Calculated properties

Pca2₁ HfO$_{2}$ with 18.8% Eu on cation sites, compensated by vacancies on 4.69% of O sites, fully relaxed, one Hf$_{26}$Eu$_{6}$O$_{61}$ special quasirandom structure (SQS), single-domain, x_1 along the long axis and x_3 along P, with P referenced to fluorite | DFT-HSE06 (remark: not checked against measurements; the polar phase is strongly distorted; a more distorted form of the stress-free polar phase is lower) | elastic constant C44: 67 GPa | elastic constant C55: 60 GPa | elastic constant C66: 68 GPa
Al,P-codoped polar orthorhombic Hf$_{0.5}$Zr$_{0.5}$O$_{2}$ (Pca2₁) with 6.25% Al and 6.25% P on the cation sites, fully relaxed, one Hf$_{14}$Zr$_{14}$Al$_{2}$P$_{2}$O$_{64}$ special quasirandom structure (SQS), single-domain, x_1 along the long axis and x_3 along P, with P referenced to fluorite | DFT-HSE06 (remark: not checked against measurements) | elastic constant C44: 80 GPa | elastic constant C55: 50 GPa | elastic constant C66: 81 GPa
Hf$_{0.75}$Zr$_{0.25}$O$_{2}$:Si (Pca2₁, Si on 6.25% of cation sites), fully relaxed, one Hf$_{23}$Zr$_{7}$Si$_{2}$O$_{64}$ special quasirandom structure (SQS), single-domain, x_1 along the long axis and x_3 along P, with P referenced to fluorite | DFT-r2SCAN (remark: not checked against measurements) | elastic constant C44: 84 GPa | elastic constant C55: 30 GPa | elastic constant C66: 95 GPa
Zn,W-codoped polar orthorhombic Hf$_{0.5}$Zr$_{0.5}$O$_{2}$ (Pca2₁) with 3.12% Zn and 3.12% W on the cation sites, fully relaxed, one Hf$_{15}$Zr$_{15}$ZnWO$_{64}$ special quasirandom structure (SQS), single-domain, x_1 along the long axis and x_3 along P, with P referenced to fluorite | DFT-PBEsol (remark: not checked against measurements) | elastic constant C44: 81 GPa | elastic constant C55: 82 GPa | elastic constant C66: 113 GPa
Pca2₁ HfO$_{2}$ with 6.25% Mg on cation sites, compensated by vacancies on 3.12% of O sites, single-domain (001) epitaxial film at -2% in-plane biaxial strain, single Hf$_{30}$Mg$_{2}$O$_{62}$ SQS, 1 ∥ long axis, 3 ∥ polarization defined relative to the fluorite phase | DFT (LDA) (remark: not checked against measurements) | elastic constant C44: 71 GPa | elastic constant C55: 88 GPa | elastic constant C66: 120 GPa
non-centrosymmetric orthorhombic Pca21 HfO$_{2}$ co-substituted with N on 1.56% of the anion positions and H on 1.56% of the anion positions, no applied stress, Hf$_{32}$O$_{62}$NH model cell, single-domain crystal, axis convention: 1 the longest axis, 3 parallel to P on the fluorite-referenced branch | DFT-PBEsol (remark: not checked against measurements) | elastic constant C44: 88 GPa | elastic constant C55: 92 GPa | elastic constant C66: 130 GPa
Hf$_{0.5}$Zr$_{0.5}$O$_{2}$:(Sc,Cl) in the polar Pca2₁ phase, 6.25% cation-site Sc and 3.12% anion-site Cl, fully relaxed, one Hf$_{15}$Zr$_{15}$Sc$_{2}$O$_{62}$Cl$_{2}$ special quasirandom structure (SQS), single-domain, x_1 along the long axis and x_3 along P, with P referenced to fluorite | DFT-r2SCAN (remark: not checked against measurements) | elastic constant C44: 84 GPa | elastic constant C55: 81 GPa | elastic constant C66: 118 GPa
Hf$_{0.5}$Zr$_{0.5}$O$_{2}$:Ti (Pca2₁, Ti on 12.5% of cation sites), single-domain (111) epitaxial film at -2% in-plane biaxial strain, single Hf$_{14}$Zr$_{14}$Ti$_{4}$O$_{64}$ SQS, 1 ∥ long axis, 3 ∥ polarization defined relative to the fluorite phase | DFT-r2SCAN (remark: not checked against measurements) | elastic constant C44: 88 GPa | elastic constant C55: 88 GPa | elastic constant C66: 130 GPa
Pca2₁ ZrO$_{2}$ with 12.5% Tb on cation sites, compensated by vacancies on 3.12% of O sites, fully relaxed, one Zr$_{28}$Tb$_{4}$O$_{62}$ special quasirandom structure (SQS), single-domain, x_1 along the long axis and x_3 along P, with P referenced to fluorite | DFT-PBEsol (remark: not checked against measurements; a more distorted form of the stress-free polar phase is lower) | elastic constant C44: 66 GPa | elastic constant C55: 64 GPa | elastic constant C66: 94 GPa
polar orthorhombic (Pca21) ZrO2 with La on 12.5% of the cation sites and Mo on 6.25% of the cation sites, stress-free, one quasi-random Zr26La4Mo2O64 cell, single domain, axis 1 the long one and 3 along the polarization as counted from fluorite | DFT (LDA) (remark: not checked against measurements) | elastic constant C44: 62 GPa | elastic constant C55: 58 GPa | elastic constant C66: 93 GPa
Hf$_{0.5}$Zr$_{0.5}$O$_{2}$:(Al,Cl) in the polar Pca2₁ phase, 6.25% cation-site Al and 3.12% anion-site Cl, fully relaxed, one Hf$_{15}$Zr$_{15}$Al$_{2}$O$_{62}$Cl$_{2}$ special quasirandom structure (SQS), single-domain, x_1 along the long axis and x_3 along P, with P referenced to fluorite | DFT-PBEsol (remark: not checked against measurements) | elastic constant C44: 81 GPa | elastic constant C55: 62 GPa | elastic constant C66: 104 GPa
Gd,Si-codoped polar orthorhombic (Pca2_1) Hf$_{0.5}$Zr$_{0.5}$O$_{2}$ with Gd on 12.5% and Si on 6.25% of the cation sites and compensating vacancies on 3.12% of the O sites, fully relaxed, one Hf$_{13}$Zr$_{13}$Gd$_{4}$Si$_{2}$O$_{62}$ special quasirandom structure (SQS), single-domain, x_1 along the long axis and x_3 along P, with P referenced to fluorite | DFT-r2SCAN (remark: not checked against measurements; a more distorted form of the stress-free polar phase is lower) | elastic constant C44: 63 GPa | elastic constant C55: 58 GPa | elastic constant C66: 90 GPa
polar orthorhombic (Pca21) Hf0.5Zr0.5O2 with Ho on 12.5% of the cation sites and compensating vacancies on 3.12% of the O sites, stress-free, one quasi-random Hf14Zr14Ho4O62 cell, single domain, axis 1 the long one and 3 along the polarization as counted from fluorite | DFT-HSE06 (remark: not checked against measurements) | elastic constant C44: 76 GPa | elastic constant C55: 57 GPa | elastic constant C66: 97 GPa
Pca2₁ Hf$_{0.5}$Zr$_{0.5}$O$_{2}$ with 6.25% Tm on cation sites, compensated by vacancies on 1.56% of O sites, fully relaxed, one Hf$_{15}$Zr$_{15}$Tm$_{2}$O$_{63}$ special quasirandom structure (SQS), single-domain, x_1 along the long axis and x_3 along P, with P referenced to fluorite | DFT-HSE06 (remark: not checked against measurements) | elastic constant C44: 88 GPa | elastic constant C55: 76 GPa | elastic constant C66: 114 GPa
Ca,Mo-codoped polar orthorhombic HfO$_{2}$ (Pca2₁) with 3.12% Ca and 3.12% Mo on the cation sites, fully relaxed, one Hf$_{30}$CaMoO$_{64}$ special quasirandom structure (SQS), single-domain, x_1 along the long axis and x_3 along P, with P referenced to fluorite | r²SCAN+rVV10 (remark: not checked against measurements) | elastic constant C44: 93 GPa | elastic constant C55: 92 GPa | elastic constant C66: 134 GPa